PET-MAD-S 1.6 (machine-learned potential) run on PbTaS2 in P6_3/mmc, neutral Pb vacancy defect (VPb), 32-site supercell, all Δμ = 0 relative to the elemental phases (remark: doubtful) finished: formation energy = 0.75 eV
SevenNet-0 (machine-learned potential) run on Ta2Ti2P3N in I4/mmm finished: volume = 14.5 Å³ per atom
PW91 run on wurtzite zinc telluride (10-10) in P6_3mc, 15.1-Å-thick slab finished: ionization energy = 5.25 eV; vs experiment: ZnTe (cubic): ionisation energy = 5.76 eV (298 K, photoelectric threshold)
PBE run on FeHfSi (010) in Pnma, 3.9-Å-thick slab (remark: doubtful) finished: density of states within about 0.2 eV of the Fermi level = 1.038 states/eV per atom